DFT results

Q: What does r²SCAN+rVV10//rev-vdW-DF2 give for the elementary step SiH2I2* → SiH2I* + I* on the Co/Si-terminated CoSi(100) surface precovered by 2.6 acac nm⁻² (1.56 nm² cell, acac: acetylacetonate) (remark: the same calculation in rev-vdW-DF2 missed its lab check on clean surfaces' barriers; it may split as it lands; the slab's lower magnetic state isn't used)?
A: The Ea from the adsorbed reactant is 0.30 eV.

Task: estimate the RPBE//rev-vdW-DF2 result for the dissociation of Rh(CH2CHCH2)(CO)2* into Rh(CO)2* and CH2CHCH2* on the Al/Rh-terminated RhAl(110) surface precovered with 15.8 Rh atoms per nm² (periodic surface cell of 1.01 square nanometres) (remark: it may split as it lands; the saddle is mainly another motion than the bond's breaking).
Answer: Ea from the adsorbed reactant 1.61 eV

Task: estimate the r²SCAN+rVV10//rev-vdW-DF2 result for OCHCHCO* → OCCHCO* + H* on Rh(100) (remark: the same calculation in rev-vdW-DF2 missed its lab check).
Answer: Ea from the adsorbed reactant 0.83 eV and ETS − E(gas-phase reactant) -2.70 eV

Task: estimate the RPBE//rev-vdW-DF2 result for the reaction CH3CH2OH* → CH3CHOH* + H* on Ru(0001) precovered with 0.6 p-cymene per nm² (1.59 nm² cell, cymene: p-cymene).
Answer: Ea from the adsorbed reactant 0.84 eV and Ea of the reverse step, with the products adsorbed apart as the reference 0.67 eV

Q: What does RPBE//rev-vdW-DF2 give for the dissociation of adsorbed Ni(PF3)4 into adsorbed Ni(PF3)3 and PF3 on the Al-terminated Ni2Al3(10-11) surface (remark: only an estimate, as no saddle converged; the reactant is unbound in this method, so this means little)?
A: The Ea from the adsorbed reactant is 1.47 eV.

Task: estimate the r²SCAN+rVV10//rev-vdW-DF2 result for the reaction SiIOC(CH3)(CHC(CH3)(O))* → acac* + SiI* on Ni/Si-terminated NiSi(010) (axes b < a < c) (acac: acetylacetonate) (remark: the same calculation in rev-vdW-DF2 missed its lab check).
Answer: Ea from the adsorbed reactant 0.05 eV

Task: estimate the optB88-vdW//rev-vdW-DF2 result for the reaction AlH2(EtCp)* → AlH(EtCp)* + H* on Al/Ru-terminated RuAl(110) (remark: the same calculation in rev-vdW-DF2 missed its lab check; an adsorbate's ring lies on the surface, and has nearly left its metal; the top lies below the separated reactants or products).
Answer: Ea from the adsorbed reactant 0.05 eV

Task: estimate the rev-vdW-DF2 result for cleavage of AlH(CH3)* into Al(CH3)* + H* on a D0₂₃ ZrAl3(110) slab terminated by Al (remark: this method missed its lab check).
Answer: Ea from the adsorbed reactant 0.24 eV

Q: What does rev-vdW-DF2 give for the reaction HCHO* → CH2* + O* on Ir(111) precovered with 2.5 Me-amd per nm² (1.61 nm² cell, Me-amd: N,N'-dimethylacetamidinate) (remark: this method missed its lab check on clean surfaces' barriers)?
A: The Ea from the adsorbed reactant is 1.09 eV and the Ea of the reverse step, with the products adsorbed apart as the reference is 1.13 eV.

Q: What does optB88-vdW//rev-vdW-DF2 give for the reaction MoCp2Cl2* → MoCpCl2* + (Cp)* on Mo(110) precovered with 6.8 Cl per nm² (1.75 nm² cell) (remark: the same calculation in rev-vdW-DF2 missed its lab check on clean surfaces' barriers; an adsorbed state may be short-lived; the path may rise further; only an estimate, as no saddle converged)?
A: The Ea from the adsorbed reactant is 1.37 eV.

Task: estimate the rev-vdW-DF2 result for the reaction Ta(CH3)3Cl2* → Ta(CH3)2Cl2* + CH3* on Si-terminated TaSi2(10-12) precovered with 3.9 N(CH3)2 per nm² (1.53 nm² cell) (remark: this method missed its lab check on clean surfaces' barriers; the layer rearranges into a higher form than its reference, and a lower one may exist; getting through the layer probably has a higher barrier).
Answer: Ea from the adsorbed reactant 2.21 eV and ETS − E(gas-phase reactant) 1.73 eV

Task: estimate the optB88-vdW//rev-vdW-DF2 result for the H-loss step CH3NH* → CH3N* + H* on the ScSi(010) slab (Sc/Si-terminated, bulk cell edges c < a < b) (remark: the same calculation in rev-vdW-DF2 missed its lab check).
Answer: Ea from the adsorbed reactant 1.61 eV